LAK on r2SCAN geometries predicts that an O atom (neighbours Zn at 2.00 Å (which has 3 O), Zn at 2.10 Å (4 O), In at 2.12 Å (3 O), In at 2.21 Å (6 O); 2.72 Å from the defect) at an O vacancy holding one H (charge 0; as H on metal; the missing O was bonded to 2 In and 2 Zn; nearest metals In at 1.9 Å, Zn at 2.2 Å, In at 2.3 Å, Zn at 2.3 Å and In at 3.3 Å) in a-InGaZnO (In:Ga:Zn = 4:2:3) (remark: a learned potential made the glass; this form is never the stable one in HSE06) has a spin-up minus spin-down s-electron count in the atomic PAW sphere of 0.004 electrons and a p spin population ρ_p inside the atom's PAW sphere of 0.040 electrons.
r2SCAN predicts that an In atom (neighbours O at 2.05, 2.11, 2.13 and 2.22 Å; nearest metal Ga at 3.11 Å; 2.06 Å from the defect) at an O vacancy with one H 2.4 Å away (charge 0; as H on metal; the missing O was bonded to 2 In, 1 Ga and 1 Zn; the metals nearest to the vacant site are In at 2.0 Å, In at 2.1 Å, Ga at 2.2 Å, Zn at 2.5 Å and Zn at 3.6 Å) in a-InGaZnO (In:Ga:Zn = 1:3:2) (remark: a learned potential made the glass; this form is never the stable one in HSE06) has a spin-up minus spin-down s-electron count in the atomic PAW sphere of 0.025 electrons, a p spin population ρ_p inside the atom's PAW sphere of 0.021 electrons and a d component of the site-projected spin magnetisation (PAW sphere) of 0.006 electrons.
r2SCAN gives an In atom (neighbours O at 2.07, 2.16, 2.18, 2.19, 2.33 and 2.36 Å; nearest metal Ga at 3.15 Å; 3.94 Å from the defect) at an O vacancy with one H 2.5 Å away (charge 0; as H on metal; the missing O was bonded to 2 In and 2 Zn; the metals nearest to the vacant site are In at 2.3 Å, Zn at 2.4 Å, Zn at 2.4 Å, In at 2.8 Å and Zn at 2.9 Å) in am-InGaZnO₄ (remark: a learned potential made the glass; it may ionize in a larger cell; this form is never the stable one in HSE06) a spin-up minus spin-down s-electron count in the atomic PAW sphere of 0.007 electrons, a p spin population ρ_p inside the atom's PAW sphere of 0.001 electrons and a d component of the site-projected spin magnetisation (PAW sphere) of 0.001 electrons.
HSE06 on r2SCAN geometries predicts that a Ga atom (neighbours O at 1.87, 1.88 and 1.91 Å; nearest metal Zn at 2.96 Å; 1.92 Å from the defect) with the most spin in its sphere at an O vacancy holding one H (charge 0; as H on metal; the missing O was bonded to 2 Ga and 2 Zn; nearest metals Zn at 1.8 Å, Ga at 1.9 Å, Ga at 2.0 Å, Zn at 2.2 Å and Ga at 3.3 Å) in amorphous Ga-Zn-O with Ga:Zn = 5:1 (remark: a learned potential made the glass; it may ionize in a larger cell; this form is never the stable one in HSE06) has a spin-up minus spin-down s-electron count in the atomic PAW sphere of 0.202 electrons, a p spin population ρ_p inside the atom's PAW sphere of 0.121 electrons and a d component of the site-projected spin magnetisation (PAW sphere) of 0.006 electrons.